Computed values

Formula; Case; Functional; Remark; Result
aqueous-phase reaction between H₂O₂ and SiH₂(SiH₃)₂ forming SiH₂(OOH)(SiH₃) and SiH₄; 1 mol dm⁻³ in pure water, undissociated forms, no explicit solvent; ωB97M-V/C-PCM//B3LYP-D4; checked against only a few measurements; Gibbs energy of reaction at 25 °C -60.8 kJ/mol
single Hf adatom on a free-standing h-BN monolayer containing a single B vacancy; -; HSE06+rVV10 on r²SCAN+rVV10 geometries; the same calculation in r2SCAN+rVV10 missed its lab check; "binding energy (at its deepest site, against the free atom, positive if bound) 12.93 eV; energy relative to the free atom (at the transition state for passing through) -10.67 eV; energy relative to an adatom on the pristine sheet (at its deepest site) -12.15 eV; energy relative to an adatom on the pristine sheet (at the transition state for passing through) -9.89 eV"